Crystal, Space group, System, Functional, Remark, Result
4H-SiC, -, "defect pair of the carbon self-interstitial and vanadium on the silicon site, 4H polytype, charge 0, spin 1/2, on the quasi-cubic site of Si, about Cs symmetry, nucleus: Si with 4 C at 1.86 to 1.90 Å, 3.11 Å from the atom with the most spin, mean of 2 alike", PBEsol on HSE06 geometries, the isotropic part lacks core polarization, A_iso(²⁹Si) -27.6 MHz; ²⁹Si anisotropic hyperfine parameter b (with A∥ = a + 2b) -1.49 MHz
TaBr* to Ta* + Br* step over Al-terminated Al3Ta(110) pre-covered by C at 9.3 per nm², -, surface cell area 1.4 nm², r²SCAN+rVV10//rev-vdW-DF2, the same calculation in rev-vdW-DF2 missed its lab check on clean surfaces' barriers; the layer has a lower arrangement that the search missed; the surface itself rearranges; the search may have missed a lower arrangement of the layer; may include a further rebuilding of the surface, "transition-state energy relative to that on the clean surface, both referenced to the gas phase -2.35 eV"
Mo, "Im-3m, cubic", "randomly distributed substitutional F on Mo sites, concentration of 3.0 per 100 host sites", PBEsol, many defects may have changed form on relaxing, typical nearest-neighbour F–F separation 5.75 Å; typical shortest F–Mo distance for each F atom 2.19 Å; typical nearest-neighbour Mo–Mo separation 2.67 Å
amorphous In-Zn oxide (In:Zn = 1:2), -, "H atom (neighbours Zn at 1.72 Å (which has 4 O), Zn at 1.87 Å (3 O); nearest O at 2.65 and 2.66 Å) at an O vacancy with one H 2.9 Å away (charge -1; as H on metal; the missing O was bonded to 4 Zn; the metals nearest to the vacant site are Zn at 1.5 Å, Zn at 1.6 Å, Zn at 1.8 Å, Zn at 2.3 Å and Zn at 3.2 Å)", HSE06 on r²SCAN geometries, "such values missed their lab check, which had only other elements; a learned potential made the glass; it may ionize in a larger cell; metals trap two of the electrons, and in HSE06 such forms are almost never as stable as charge +1", ²H quadrupole coupling C_Q (eQV_zz/h) 0.045 MHz; EFG asymmetry parameter η 0.36
PCH3 adsorbed on θ-CuAl2(101) (Al/Cu-terminated), -, -, rev-vdW-DF2, this method missed its lab check, "formation energy relative to CH4(g), PH3(g) and H2(g) -0.38 eV"
La_Si point defect near the Si4O5N2/Si(001) interface, -, "a-Si4O5N2 side, 1.5 Å from interface 2, local coordination 1 N + 3 O", r2SCAN, one site in one model; shallow levels aren't counted, charge state of lowest formation energy with E_F at the silicon valence band edge 0.00 e; stable charge state with the Fermi level at the conduction band minimum of Si -1 e
HfSiO4, "I4_1/amd, tetragonal", "nickel on the hafnium site, charge -2, spin 1, about C2v symmetry, nucleus: Ni with 6 O at 2.07 to 2.20 Å, part of the defect and with the most spin", DD-PBE0 on HSE06 geometries, "transition-metal guests' couplings missed their lab check; the orbital term is left out, and may be large", ⁶¹Ni anisotropic hyperfine interaction constant b (A_∥ = a + 2b) 4.94 MHz
amorphous La2Si2O7 with one added La atom, -, Fermi energy at midgap, PBEsol on r²SCAN geometries, not checked against measurements; a learned potential made the glass, charge state with the lowest formation energy 3 e
HF2⁻-mediated Si–N bond breaking in the SiF3-N(SiH3)2 cluster model of silicon nitride in water, -, "2 extra explicit H2O, [etchant] = 1 M, associative alternative to the lowest pathway found", r²SCAN-D4/SMD//B3LYP-D4, this method missed its lab check; ωB97M-V's Si-N barriers are far below those from measured etch rates, ΔG‡ at 25 °C (maximum rise in G from the reactants or any prior minimum) 25.1 kJ mol⁻¹
sinoite (Si2N2O), -, "defect pair of phosphorus on the silicon site and carbon on the nitrogen site, charge +1, spin 1/2, about C1 symmetry, nucleus: Si with 1 O at 1.62 Å, 2 N at 1.71 to 1.72 Å and 1 C at 1.83 Å, 1.83 Å from the atom with the most spin, mean of 2 alike", HSE06, the isotropic part lacks core polarization, A_iso(²⁹Si) 33.6 MHz; ²⁹Si anisotropic hyperfine parameter b (with A∥ = a + 2b) 0.91 MHz
monoclinic ZrO2, P21/c, "Al on Zr's site next to C on O's site, charge +3, on the O site with 3 Zr at 2.05 to 2.16 Å, atom: C with 2 O at 1.27 to 1.32 Å and 1 Al at 1.94 Å, part of the defect", HSE06 ΔSCF on r²SCAN geometries, such values missed their lab check, C 1s BE shift referenced to the C_i defect with charge +4 -3.51 eV
Ni(EtCp)2 adsorbed on Al-terminated Ni2Al3(10-11), -, -, RPBE//rev-vdW-DF2, the same calculation in rev-vdW-DF2 missed its lab check, adsorption energy ΔE_ads (exothermic negative) -0.69 eV; formation energy E_f with respect to solid nickel and gaseous CH4 and H2 16.32 eV
gas-phase protolysis RuCp2 + CH3SH → Ru(CH3S)Cp + CpH, -, -, ωB97X-D3(BJ), -, "entropy of activation at 298 K and 1 bar (singlet pathway, from separated reactants) -148.0 J/(mol K); ZPVE term in the enthalpy barrier for the singlet channel with respect to infinitely separated reactants -6.1 kJ mol⁻¹"
monoclinic HfO2, -, "defect pair of tin on the hafnium site and carbon on the oxygen site, 3-fold Hf-coordinated O site, mean distance 2.08 Å, total magnetic moment 2 μB for q = 0 and 1 μB for q = -1, metastable configuration for q = -1", HISS, one charge is never the lowest (negative U); the spin is unsure; the host also self-traps holes; such values missed their lab check, "PL FWHM (0 K, hole capture, initial charge -1) 0.52 eV"
amorphous In-Ga oxide (In:Ga = 1:2), -, "Ga atom (neighbours O at 1.82, 1.86 and 1.86 Å; H at 1.61 Å; nearest metal Ga at 3.02 Å; 1.61 Å from the defect) at an O vacancy holding one H (charge -1; as H on metal; the missing O was bonded to 3 Ga; nearest metals Ga at 1.9 Å, Ga at 2.1 Å, Ga at 2.4 Å, Ga at 2.7 Å and Ga at 3.4 Å)", r2SCAN, "not checked against measurements; a learned potential made the glass; it may ionize in a larger cell; metals trap two of the electrons, and in HSE06 such forms are almost never as stable as charge +1; without the cell's charged background, about 0.2 eV higher per unit of positive charge; with the core hole its sign may differ", initial-state chemical shift of the Ga 1s binding energy from its mean in the defect-free film 0.17 eV; initial-state ΔBE(Ga 1s) vs. the same atom without the defect 0.02 eV
amorphous form of InGaZnO4, -, "O atom (neighbours Ga at 1.83 Å (which has 4 O), In at 2.18 Å (6 O), In at 2.21 Å (6 O); 3.71 Å from the defect) at an O vacancy with one H 2.3 Å away (charge -1; as H on metal; the missing O was bonded to 1 In and 2 Ga; the metals nearest to the vacant site are Ga at 1.5 Å, Zn at 1.6 Å, Zn at 2.3 Å, Ga at 2.5 Å and Ga at 3.0 Å)", LAK on r²SCAN geometries, "such values missed their lab check; a learned potential made the glass; metals trap two of the electrons, and in HSE06 such forms are almost never as stable as charge +1", ¹⁷O C_Q 4.43 MHz; EFG asymmetry parameter η 0.38
alpha-Al2O3, -, "cobalt interstitial defect, charge +2, spin 3/2, about Ci symmetry, nucleus: Al with 6 O at 1.81 to 2.08 Å, 2.84 Å from the atom with the most spin, mean of 2 alike", HSE06, -, quadrupole coupling constant C_Q(²⁷Al) -2.66 MHz; EFG asymmetry parameter η 0.68; integrated spin magnetization in the atom's Voronoi volume -0.001 electrons
"wurtzite ZnO, clean (10-10) surface", -, "ordered monolayer of the thiol C11H22S (R-SH → RS* + H*, R = undec-10-enyl, H* on a surface anion)", BEEF-vdW on rev-vdW-DF2 geometries, this kind of calculation missed its lab check, "surface coverage that minimizes the energy per molecule (out of 2.98, 3.98 and 4.47) 2.98 molecules/nm²"
atomic Si adsorbed on Si-terminated MnP-type RhSi(011) (axes b < a < c) precovered with 12.6 Si per nm², -, surface cell area 1.58 nm², r²SCAN+rVV10//rev-vdW-DF2, the same calculation in rev-vdW-DF2 missed its lab check on clean surfaces; the surface itself rearranges; the search may have missed a lower arrangement of the layer, formation energy ΔE_f with respect to gaseous SiH4 and H2 -0.13 eV; shift in adsorption energy vs. the clean surface (positive if weaker) 0.33 eV
CdI2-type HfS2, -, "palladium interstitial defect, dopant-favourable growth limit, μ_Pd − μ_Pd(elemental) = -0.06 eV", r²SCAN+rVV10 with HSE06 band edges, a lower state may be missing; not converged with the cell's size; not checked against measurements, energy of formation for net charge +3 with the electron chemical potential at the VBM -1.15 eV
wurtzite BeO, -, bromine on the oxygen site, DD-RSH-CAM, a further charge may be stable; this method missed its lab check, upper limit of the stable charge-state range 1 e; lowest stable charge state q -1 e
the reaction HI* → H* + I* on Ru(0001) precovered with 6.9 Cl per nm², -, 1.02 nm² cell, optB88-vdW//rev-vdW-DF2, the same calculation in rev-vdW-DF2 missed its lab check on clean surfaces' barriers; the clean surface's value is doubtful, "transition-state energy relative to that on the clean surface, both referenced to the gas phase 0.67 eV"
"bare tetragonal SrTiO3(001), SrO-ended", -, "ordered monolayer of the sulfonic acid C12H26O3S (R-SO3H → RSO3* + H*, R = dodecyl, H* on a surface anion), Γ = 3.3 molecules nm⁻², 1/cell", rev-vdW-DF2, this kind of calculation missed its lab check; such tilts were far too large, chain tilt angle from the surface normal 55 degrees
metathesis reaction ScHCl2 + BH3 → ScH2Cl + BH2Cl in the gas phase, -, -, collision-limit rate theory on ωB97M-V//ωB97X-D3(BJ), "not checked against measurements; no saddle was found, and the real rate may be far lower; the pair may be trapped as a complex", "log10 rate constant (upper bound, cm3 molecule-1 s-1, 100 °C, high-P limit) -26.1; log10 rate constant (upper bound, cm3 molecule-1 s-1, 200 °C, high-P limit) -22.4; log10 rate constant (upper bound, cm3 molecule-1 s-1, 300 °C, high-P limit) -19.9; log10 rate constant (upper bound, cm3 molecule-1 s-1, 400 °C, high-P limit) -18.2"
reaction Ir(MeCp)(cod)* → Ir(cyclo[C(CH2)CHCHCHCH])(cod)* + H* on Ir(111) precovered with 3.7 NH per nm², -, "1.61 nm² cell, cod: 1,5-cyclooctadiene", optB88-vdW//rev-vdW-DF2, the same calculation in rev-vdW-DF2 missed its lab check on clean surfaces' barriers; the layer has a lower arrangement that the search missed; the search may have missed a lower arrangement of the layer; any barrier to entering the layer is left out, energy of the activated complex relative to the reactant in the gas phase 0.02 eV
amorphous ternary oxide containing indium and zinc in a mole ratio of 1 to 3, -, "O atom (neighbours Zn at 1.89 Å (which has 3 O), Zn at 1.95 Å (4 O), Zn at 1.97 Å (5 O), In at 2.14 Å (5 O); 2.17 Å from the defect) at an O vacancy (charge 0; the missing O was bonded to 1 In and 3 Zn; nearest metals In at 1.7 Å, Zn at 1.8 Å, Zn at 2.1 Å, Zn at 2.5 Å and In at 3.3 Å)", LAK with a full core hole on r²SCAN geometries, such values missed their lab check; a learned potential made the glass; it may ionize in a larger cell, O K-edge onset energy relative to that of the same atom in the defect-free cell 0.15 eV; O K-edge absorption centroid shift relative to the same atom without the defect 0.12 eV
BN, F-43m, "Zn on B's site, charge 0, spin 1/2, about C3v symmetry, nucleus: B with 4 N at 1.56 to 1.57 Å, 2.78 Å from the atom with the most spin, mean of 3 alike", r²SCAN on HSE06 geometries, in a test radical the isotropic part was over 25% off the all-electron value, ¹¹B Fermi contact term A_iso -4.20 MHz; A_dip(¹¹B) (A∥ = A_iso + 2A_dip) 0.44 MHz
wurtzite ZnO with Na on 8.33% of the cation sites and In on 8.33% of the cation sites, -, "stress-free, one quasi-random Zn40Na4In4O48 cell, uniform polarization reversal through the layered hexagonal structure", HSE06 on r²SCAN+rVV10 geometries, not checked against measurements, polarization reversal barrier 83.3 meV per formula unit
amorphous Zr2Al2O7 network, -, "reaction Zr-O + NH3 → Zr-NH2 + H-O of one molecule with one Zr-O bond, single 2.17 Å bond chosen for low E_TS, 7 O around the attacked Zr, 1 Al and 2 Zr around the leaving O, whose other bonds make 99° and 138° with this one", transition-state theory on r²SCAN+rVV10, "not checked against measurements; a learned potential made the glass; rough, as the saddle's unstable mode wasn't resolved; the attacked bond doesn't fully break; no tunnelling or back reaction", "lg A at 25 °C (prefactor A in s⁻¹, incl. ZPVE contribution) 15.1; lg A at 400 °C (prefactor A in s⁻¹, incl. ZPVE contribution) 13.9; lg A at 900 °C (prefactor A in s⁻¹, incl. ZPVE contribution) 13.6"
MgZnSe2, "P-4m2, tetragonal", "cobalt on the magnesium site, atomically ordered alloy", r²SCAN+rVV10, -, "number of unpaired electrons in the +1 charge state 4; number of unpaired electrons in the 0 charge state 3; number of unpaired electrons in the -1 charge state 2; Co site-projected magnetic moment inside the PAW augmentation sphere, defect charge +1 2.62 μB; Co site-projected magnetic moment inside the PAW augmentation sphere, defect charge 0 2.45 μB; Co site-projected magnetic moment inside the PAW augmentation sphere, defect charge -1 1.86 μB"
Pt at the Cu(111)/TaN(0001) coincidence interface with N-terminated WC-type TaN, -, "Γ = 1/0.66 atoms/nm², 4:3 interface supercell, twisted by 30°, TaN lattice strained -0.6% and -0.6%", r2SCAN, "not checked against measurements; an idealized interface, with no sites tried inside the TaN; the fracture surfaces are metastable; the host has moments that may be an artifact", "ΔE_seg (free surface) for a solute moving from a bulk Cu substitutional site onto the Cu fracture surface, negative if bound -0.16 eV"
SiH3CH3 adsorbed on Si-terminated IrSi(011) (axes b < a < c) precovered with 2.5 CH2CHCH2 per nm², -, 1.57 nm² cell, rev-vdW-DF2, this method missed its lab check on clean surfaces; it may split as it lands, shift in adsorption energy vs. the clean surface (positive if weaker) 0.08 eV